DFT results

formula	case	theory	remark	result
dried a-SiO<sub>2</sub> with strained, exposed Si sites and 1.4 free OH/nm²	reaction SiH3Cl → SiH3* + Cl* (opening one of the surface's Si-O bonds), supercell area 1.45 nm², p<sub>gas</sub> = 10 Pa	transition-state theory on optB88-vdW//r2SCAN+rVV10	r2SCAN+rVV10 missed its lab check on sticking probabilities; an unconfirmed saddle; one patch of a glass that a learned potential made; the slab has a lower form; with estimated vibrations	Arrhenius activation energy of the reaction from the adsorbed state at 250 °C 0.35 eV; log10(k/s⁻¹) from the adsorbed state at 250 °C 8.6; log10(k<sub>rev</sub>/s⁻¹) at 250 °C 1.7; log10 of the forward rate per site in s⁻¹ at 250 °C, ignoring the reverse reaction 1.5
amorphous Si<sub>3</sub>N<sub>4</sub>, surface groups: 4.3 NH<sub>2</sub>/nm² + 4.3 NH/nm²	reaction N-H* + HfCl4 → N-HfCl3* + HCl at a full inhibitor layer of acetic acid (bound by AcOH + NH2* → C2H3O2* + NH3; 4.3 per nm²), less one molecule per cell,, supercell area 1.16 nm², p<sub>gas</sub> = 10 Pa	transition-state theory on rev-vdW-DF2//r2SCAN+rVV10	not checked against measurements; its edge-sharing tetrahedra may be unusually reactive; one patch of a glass that a learned potential made; the slab has a lower form; with estimated vibrations	Arrhenius activation energy of the reaction from the adsorbed state at 250 °C 1.50 eV; log10(k/s⁻¹) from the adsorbed state at 250 °C -1.4; log10(k<sub>rev</sub>/s⁻¹) at 250 °C 12.3; log10 of the reaction probability at 250 °C -1.6